Within LDA, the (0001) surface of Fe3Ni [R-3m] (6.5 Å film) is found to have a work function Φ of 4.50 eV.
Within HSE06, Ba2Sr3Ca4(001) [C2/m, no. 12] (8.6 Å thick layer) is found to have a density of states N(E) averaged over approximately EF ± 0.2 eV of 1.201 states/eV per atom.
Within MACE-MPA-0 (machine-learned potential), Mg substituting for Be in BeCdSn2As4 [I-42m] (1 in 5) is found to have a substitution energy E_sub of -0.35 eV.
Within SevenNet-l3i5 (machine-learned potential), YTaN2O [Pmc21, no. 26] is found to have a Voigt–Reuss–Hill shear modulus of 49.43 GPa, an aggregate Young's modulus Y (VRH) of 134.2 GPa, a Hill-averaged Poisson ratio of 0.357, an aggregate compressional wave velocity VP of 5.356 km s⁻¹, a transverse wave speed cT in a polycrystalline solid of 2.525 km s⁻¹ and a Debye temperature (elastic) of 355.8 K.
Within PBEsol, Ni3Cu2Al5(100) [Cmmm, no. 65] (8.1 Å thick layer) is found to have an E_surf of 1.55 J/m^2.
Within PET-MAD-S 1.6 (machine-learned potential), TaRh2Zn [I4/mmm, no. 139] is found to have a lowest zone-center optical phonon frequency (negative if imaginary) of 144.0 cm⁻¹.
HfAu2Al [P63/mmc, no. 194] was studied in BEEF-vdW (remark: doubtful: it includes the strain energy of another functional's geometry), where its formation energy per atom equals -0.37 eV/atom.
MgLaSi2(110) [I41/amd, no. 141] (4.5 Å thick layer) was studied in PBEsol, where its E_surf equals 1.15 J/m^2.
Within r²SCAN+SOC, Ti5Se4(110) [I4/m, no. 87] (13.6 Å thick layer) (remark: doubtful: it includes the strain energy of another functional's geometry) is found to have an E_surf of 0.57 J/m^2.
Within r²SCAN+rVV10, In substituting for Ti in TiSi5C6 [R3] (1 in 4) is found to have a cell spin magnetic moment of 1 Bohr magnetons and a maximum local spin moment of 0.254 Bohr magnetons.
As substituting for Al in Co2AlSi2 [P-3m1] (1 in 6) was studied in AM05 (remark: doubtful: it includes the strain energy of another functional's geometry), where its substitution energy E_sub equals 1.13 eV.
Within r2SCAN, ordered CoGa0.5Al0.5(110) [Fm-3m, no. 225] (4.0 Å thick layer) is found to have a density of states N(E) averaged over approximately EF ± 0.2 eV of 0.675 states/eV per atom, a spin polarisation near the Fermi level of -40.75 % and a maximum local spin moment of 1.417 Bohr magnetons.